DFT results

formula	space group	case	theory	remark	result
rearranged form of amorphous Si3N4 with NH2 and NH	-	recoil ejection of NH from the surface, kick along the outward normal to the group NH as a whole, which has 2 N-Si bonds to the surface and whose N lies 2.12 Å below the highest atom, 1.16 nm² cell at 0 K, one trajectory after a recoil of 10.53 eV	r²SCAN molecular dynamics	a learned potential made the glass	force pulling the NH back (at 4.76 fs) 5.27 eV/Å; force pulling the NH back (at 10.19 fs) 5.59 eV/Å; force pulling the NH back (at 16.77 fs) 3.38 eV/Å; force pulling the NH back (at 24.98 fs) 1.46 eV/Å; force pulling the NH back (at 33.95 fs) 1.14 eV/Å; force pulling the NH back (at 44.98 fs) 0.72 eV/Å
gaseous W(C2H4)(CO)4⁺	-	cation of: tetracarbonyl(ethylene)tungsten	ωB97M-V//ωB97X-D3(BJ)	-	ground-state spin multiplicity 2
IGZO	P2/m	H interstitial adjacent to a Zn-on-Ga antisite, row-ordered Ga/Zn, charge state 0, Cs symmetry	DFT-r2SCAN	-	bond length H-O (at the defect) 0.973 Å; distance H···O (to the nearest acceptor that the defect's H faces) 1.883 Å; net spin moment 0 μB
reaction CH3NCCH2* + O* → CH3NCCH* + OH* on the Ru(10-11) surface	-	-	harmonic transition-state theory on r²SCAN+rVV10//rev-vdW-DF2	the same calculation in rev-vdW-DF2 missed its lab check on barriers	log10 of the forward rate constant in s⁻¹ (200 °C, per site at unit coverages) -2.3; log10 of the forward rate constant in s⁻¹ (300 °C, per site at unit coverages) 0.4; log10 of the forward rate constant in s⁻¹ (400 °C, per site at unit coverages) 2.3; log10 of the backward rate constant in s⁻¹ (300 °C, per site at unit coverages) 1.1
Ga2O3 (amorphous)	-	Ga atom (bonded to 5 O; to 4 O without the defect; 3.79 Å from the defect) at interstitial H (charge -1; as a hydroxyl; nearest metals Ga at 2.4 Å, Ga at 2.6 Å, Ga at 2.7 Å, Ga at 2.8 Å and Ga at 2.9 Å)	LAK on r²SCAN geometries	such values missed their lab check; a learned potential made the glass; metals trap two of the electrons, and in HSE06 such forms are almost never as stable as charge +1; includes a lasting rearrangement of the glass	quadrupole coupling C_Q of ⁷¹Ga -14.6 MHz
the reaction dmap* + HI* → Hdmap* + I* on Ni(111)	-	Hdmap: 1-dimethylamino-2-propanol, dmap: 1-dimethylamino-2-propoxide	RPBE//rev-vdW-DF2	not checked against measurements	reaction energy (each species adsorbed separately) -1.46 eV
In-doped Si (Fd-3m, 3.12 at.% substitutional In, 1.5×10²¹ cm⁻³)	-	neutral dopants arranged periodically, cell fixed to the undoped r2SCAN cell	DFT-r2SCAN	-	mean linear lattice strain if the cell were freed 0.597 %; linear lattice strain per dopant density 3.85 Å³
Mo + Hf system (two neutral atoms in free space)	-	lowest-lying state found, rV(r)/(Z_1Z_2) in atomic units	scalar-relativistic r²SCAN	not checked against measurements; lacks spin-orbit coupling, which matters here	screening function (1.8 Å apart) 7.55e-06; screening function (2 Å apart) -9.58e-05; screening function (2.2 Å apart) -0.000121
silicon	-	C interstitial adjacent to As on a lattice site, M_tot = 1 μ_B at q = 0, M_tot = 0 μ_B at q = -1	DFT-r2SCAN	it has rearranged away from the named sites; such values missed their lab check	relaxation energy (charge 0, from the geometry of charge -1) 0.08 eV; Huang Rhys factor (charge 0, from the geometry of charge -1) 2.5; effective phonon energy (charge 0, along the 0/-1 configuration coordinate) 31 meV; relaxation energy (charge -1, from the geometry of charge 0) 0.08 eV; Huang Rhys factor (charge -1, from the geometry of charge 0) 2.4; effective phonon energy (charge -1, along the 0/-1 configuration coordinate) 31 meV
polar orthorhombic (Pca21) HfO2 with Sc on 3.12% of the cation sites and F on 1.56% of the anion sites	-	fully relaxed, one Hf31ScO63F SQS, uniform switching through the tetragonal P4_2/nmc structure	DFT (LDA)	not checked against measurements	switching barrier 78.7 meV per formula unit; energy of the reversed state relative to the start, with the dopants left in place 3.5 meV per formula unit; spontaneous polarization (half the charge switched along c) 55.4 μC/cm²
Cu2O(100) with 5.6 bridging OH/nm² (model of native copper oxide)	-	tetrakis(dimethylamido)hafnium adsorbed on a full inhibitor layer of bis(dimethylamino)dimethylsilane (bound by SiMe2(NMe2)2 + H* → SiC4H12N* + C2H7N; 1.4 per nm²), at a gas pressure of 10 Pa, in a 1.43 nm² simulation cell	transition-state theory on rev-vdW-DF2//r²SCAN+rVV10	not checked against measurements; with estimated vibrations	log10 of the equilibrium fractional coverage by the intact molecule, ignoring reactions (250 °C) -8.9
clean (110)-oriented RuAl surface	-	F atom (bonded to C) of intact adsorbed CF, adsorbate coverage of 1.00 per nm²	r²SCAN ΔSCF on r²SCAN+rVV10 geometries	not checked against measurements; at best metastable, as a reacted form is lower	core-level F 1s binding-energy shift (relative to F bonded to H in gaseous HF, after adding the adsorbate-free surface's work function) -3.58 eV; initial-state part of the F 1s shift (relative to F bonded to H in gaseous HF, after adding the adsorbate-free surface's work function) 1.64 eV; final-state (screening) part of the F 1s shift (relative to F bonded to H in gaseous HF, after adding the adsorbate-free surface's work function) -5.22 eV
HfF4(100) with an extra HfF4 formula unit	-	ligand transfer F* + Si(CH3)4 → CH3* + SiF(CH3)3, which hands CH3 to the added Hf atom (originally bonded to 6 F), simulation cell with a 1.52 nm² cross-section parallel to the surface	ωB97M-V//r²SCAN+rVV10	not checked against measurements	adsorption energy before reaction (negative if bound) -0.43 eV; reaction energy (from the separated reactants to the separated products) 0.72 eV; reaction energy (from the separated reactants to the adsorbed products, before desorption) -0.32 eV; desorption energy of the gaseous product 1.04 eV
gas-phase dissociation GeMeEt → GeMe + C2H5	-	-	r²SCAN-D4//ωB97X-D3(BJ)	not checked against measurements	bond dissociation energy at 0 K 2.34 eV
single Ru adatom on a 1-ML pseudomorphic Rh overlayer on Ir(111)	-	-	r²SCAN+rVV10	the added element's arrangement is assumed	distance to the nearest Rh atom (at its lowest site) 2.45 Å; height above the clean surface's outermost atom (at its lowest site) 1.86 Å; Bader charge (at its lowest site) 0.25 e; magnitude of its Hirshfeld spin moment (at its lowest site) 2.58 μB
amorphous ternary oxide containing gallium and zinc in a mole ratio of 1 to 1	-	O atom (bonded to 2 Ga and 2 Zn at 1.85 to 2.11 Å), quenched structure 2, no defects	DFT-r2SCAN	such values missed their lab check; a learned potential made the glass	quadrupole coupling C_Q of ¹⁷O 1.86 MHz; field-gradient asymmetry η 0.34